Relaxed structures from a DFT study of these cases:
- the sublimation Al2(C11H23NO3)2(Me)2(s) → Al2(C11H23NO3)2(Me)2(g) (C11H23NO3 has SMILES COCCN(CC(C)(C)[O-])CC(C)(C)[O-]); molecular crystal
- the sublimation 1/2 Al2(C11H23NO3)2(Me)2(s) → AlC12H26NO3(g) (C11H23NO3 has SMILES COCCN(CC(C)(C)[O-])CC(C)(C)[O-]); molecular crystal
- gaseous Al2(C11H23NO3)2(Me)2 in the saturated vapor over solid Al2(C11H23NO3)2(Me)2 (C11H23NO3 has SMILES COCCN(CC(C)(C)[O-])CC(C)(C)[O-]); molecular crystal
- gaseous AlC12H26NO3 in the saturated vapor over solid Al2(C11H23NO3)2(Me)2 (C11H23NO3 has SMILES COCCN(CC(C)(C)[O-])CC(C)(C)[O-]); molecular crystal
- gaseous Al2(C11H23NO3)2(Me)2 (C11H23NO3 has SMILES COCCN(CC(C)(C)[O-])CC(C)(C)[O-])
- gaseous AlC12H26NO3, the monomer of Al2(C11H23NO3)2(Me)2 (C11H23NO3 has SMILES COCCN(CC(C)(C)[O-])CC(C)(C)[O-])

They can include metastable forms, forms that only their symmetry keeps from distorting, and reference structures, such as a clean host or a free molecule. Many lattices were held, and may come from another functional.

The crystal (AlC12H26NO3), relaxed in rev-vdW-DF2 with the lattice free:
{"group": "P-1", "cell": {"a": 8.556, "b": 8.689, "c": 9.455, "alpha": 77.55, "beta": 87.63, "gamma": 83.74}, "sites": [["Al", "2i", 0.492, 0.0127, 0.6546], ["C", "2i", 0.132, 0.5663, 0.8601], ["C", "2i", 0.1396, 0.8915, 0.3983], ["C", "2i", 0.1853, 0.7586, 0.1888], ["C", "2i", 0.234, 0.0414, 0.1508], ["C", "2i", 0.2426, 0.8819, 0.263], ["C", "2i", 0.2463, 0.3429, 0.5141], ["C", "2i", 0.2538, 0.2639, 0.2745], ["C", "2i", 0.2894, 0.9675, 0.7572], ["C", "2i", 0.3045, 0.334, 0.9332], ["C", "2i", 0.3532, 0.2781, 0.4025], ["C", "2i", 0.4125, 0.2403, 0.0526], ["C", "2i", 0.488, 0.3814, 0.3569], ["H", "2i", 0.0153, 0.9268, 0.3698], ["H", "2i", 0.0295, 0.4977, 0.8651], ["H", "2i", 0.0678, 0.7999, 0.1424], ["H", "2i", 0.0941, 0.6812, 0.8882], ["H", "2i", 0.1107, 0.095, 0.1348], ["H", "2i", 0.1445, 0.2145, 0.3191], ["H", "2i", 0.1489, 0.7743, 0.4728], ["H", "2i", 0.1524, 0.2662, 0.5525], ["H", "2i", 0.1761, 0.6464, 0.2679], ["H", "2i", 0.1788, 0.9765, 0.4566], ["H", "2i", 0.181, 0.5873, 0.748], ["H", "2i", 0.1914, 0.4628, 0.4664], ["H", "2i", 0.2035, 0.2688, 0.9198], ["H", "2i", 0.2167, 0.9142, 0.6906], ["H", "2i", 0.2211, 0.0784, 0.7727], ["H", "2i", 0.2219, 0.3816, 0.2053], ["H", "2i", 0.2673, 0.7345, 0.1016], ["H", "2i", 0.2781, 0.0141, 0.047], ["H", "2i", 0.2972, 0.8866, 0.8642], ["H", "2i", 0.3156, 0.3512, 0.6071], ["H", "2i", 0.3733, 0.3496, 0.8301], ["H", "2i", 0.4336, 0.6638, 0.7235], ["H", "2i", 0.4424, 0.6222, 0.5469], ["H", "2i", 0.4433, 0.5053, 0.3109], ["H", "2i", 0.4863, 0.1507, 0.0064], ["H", "2i", 0.4915, 0.3206, 0.0808], ["N", "2i", 0.3367, 0.1545, 0.1874], ["O", "2i", 0.2474, 0.4857, 0.9621], ["O", "2i", 0.4024, 0.8385, 0.3025], ["O", "2i", 0.4193, 0.119, 0.4644]]}

A free molecule (2 Al, 24 C, 52 H, 2 N and 6 O atoms), relaxed in rev-vdW-DF2:
86
pbc="F F F"
H -4.248 3.953 -5.202
H -5.555 4.025 -3.968
H -5.584 2.75 -5.236
H 4.248 -3.953 5.202
H 5.555 -4.025 3.968
H 5.584 -2.75 5.236
H 0.51 2.823 -0.758
H 0.869 4.119 -1.944
H 2.16 3.025 -1.366
H 2.822 2.383 -3.611
H 1.582 3.414 -4.381
H 1.664 1.662 -4.76
H -0.51 -2.823 0.758
H -0.869 -4.119 1.944
H -2.16 -3.025 1.366
H -2.822 -2.383 3.611
H -1.582 -3.414 4.381
H -1.664 -1.662 4.76
H -3.153 -0.476 -0.777
H -4.301 0.75 -0.156
H -3.262 -0.191 0.969
H -2.356 1.798 2.045
H -3.356 2.854 1.01
H -1.589 3.105 1.094
H 3.153 0.476 0.777
H 4.301 -0.75 0.156
H 3.262 0.191 -0.969
H 2.356 -1.798 -2.045
H 3.356 -2.854 -1.01
H 1.589 -3.105 -1.094
H -2.669 2.16 -5.02
H -3.97 0.938 -5.003
H 2.669 -2.16 5.02
H 3.97 -0.938 5.003
H -3.333 0.226 -2.712
H -2.1 -0.062 -3.948
H 3.333 -0.226 2.712
H 2.1 0.062 3.948
H -0.958 3.189 -3.491
H -0.591 1.655 -4.326
H 0.958 -3.189 3.491
H 0.591 -1.655 4.326
H -3.189 2.517 -1.666
H -1.55 3.053 -1.241
H 3.189 -2.517 1.666
H 1.55 -3.053 1.241
H -2.021 -1.824 -2.237
H -0.593 -2.666 -1.641
H -0.578 -1.942 -3.255
H 2.021 1.824 2.237
H 0.593 2.666 1.641
H 0.578 1.942 3.255
O -4.211 2.523 -3.672
O 4.211 -2.523 3.672
O 1.084 0.77 -2.36
O -1.084 -0.77 2.36
O -0.926 0.723 0.008
O 0.926 -0.723 -0.008
C -4.934 3.352 -4.573
C 4.934 -3.352 4.573
C 1.097 3.08 -1.65
C 1.78 2.413 -3.963
C -1.097 -3.08 1.65
C -1.78 -2.413 3.963
C -3.305 0.301 -0.014
C -2.383 2.344 1.089
C 3.305 -0.301 0.014
C 2.383 -2.344 -1.089
C -3.361 1.605 -4.355
C 3.361 -1.605 4.355
C 0.837 2.088 -2.798
C -0.837 -2.088 2.798
C -2.208 1.37 -0.076
C 2.208 -1.37 0.076
C -2.606 0.725 -3.367
C 2.606 -0.725 3.367
C -0.617 2.146 -3.34
C 0.617 -2.146 3.34
C -2.182 2.167 -1.398
C 2.182 -2.167 1.398
C -0.919 -1.783 -2.215
C 0.919 1.783 2.215
N -1.579 1.377 -2.511
N 1.579 -1.377 2.511
Al -0.163 -0.108 -1.462
Al 0.163 0.108 1.462

A free molecule (1 Al, 12 C, 26 H, 1 N and 3 O atoms), relaxed in rev-vdW-DF2:
43
pbc="F F F"
H -1.408 -4.061 -1.746
H -1.395 -3.308 -3.378
H -2.932 -3.419 -2.453
H 2.722 0.578 0.469
H 3.22 -1.139 0.658
H 3.578 0.064 1.931
H 2.518 -1.165 3.712
H 2.111 -2.525 2.627
H 0.831 -1.727 3.598
H -1.595 2.319 -1.163
H -0.997 2.025 -2.824
H -0.578 3.533 -1.955
H 1.829 3.179 -2.341
H 1.561 1.63 -3.192
H 2.649 1.703 -1.77
H -1.673 -2.59 0.135
H -3.174 -1.908 -0.549
H -2.171 0.342 -0.689
H -2.251 -0.298 0.964
H 0.792 -1.924 0.31
H -0.35 -1.579 1.642
H -0.125 -0.186 -1.951
H 1.404 -0.162 -1.05
H -2.307 2.759 1.371
H -1.306 3.361 2.695
H -2.104 1.792 2.855
O -1.543 -1.973 -1.847
O 0.986 0.649 2.476
O 0.815 2.379 0.012
C -1.839 -3.261 -2.377
C 2.833 -0.249 1.183
C 1.756 -1.56 3.025
C -0.737 2.451 -1.841
C 1.716 2.093 -2.203
C -2.068 -1.801 -0.537
C 1.508 -0.543 1.907
C 0.54 1.816 -1.263
C -1.745 -0.41 -0.011
C 0.405 -1.132 0.976
C 0.398 0.275 -1.102
C -1.58 2.448 2.14
N -0.303 -0.077 0.185
Al 0.01 1.6 1.369

A free molecule (1 Al, 12 C, 26 H, 1 N and 3 O atoms), relaxed in rev-vdW-DF2:
43
pbc="F F F"
H 1.099 3.454 0.104
H 1.821 3.437 -1.55
H 2.307 2.201 -0.319
H -2.486 -2.056 0.863
H -2.45 -3.252 -0.467
H -3.64 -1.918 -0.486
H -2.914 -0.962 -2.688
H -1.935 -2.455 -2.803
H -1.184 -0.874 -3.102
H 2.771 1.017 2.442
H 2.841 -0.632 3.137
H 1.764 0.603 3.852
H -0.209 -0.786 3.643
H 0.696 -2.154 2.929
H -0.741 -1.478 2.102
H 1.259 1.633 -2.991
H -0.318 0.849 -2.643
H 1.392 -0.911 -2.527
H 2.452 0.095 -1.525
H -0.168 -2.334 0.272
H 0.187 -2.46 -1.461
H 2.564 -0.152 0.46
H 2.024 -1.806 0.829
H -2.408 3.177 -0.229
H -1.277 3.656 1.058
H -2.644 2.603 1.43
O 0.375 2 -1.137
O -1.805 0.047 -0.562
O 0.266 0.941 1.659
C 1.482 2.82 -0.703
C -2.607 -2.188 -0.222
C -1.927 -1.4 -2.483
C 2.175 0.217 2.908
C 0.146 -1.225 2.699
C 0.668 1.096 -2.231
C -1.623 -1.285 -0.979
C 1.032 -0.198 1.975
C 1.396 -0.151 -1.72
C -0.158 -1.765 -0.667
C 1.673 -0.765 0.669
C -1.876 2.816 0.667
N 0.787 -0.661 -0.494
Al -0.808 1.206 0.294
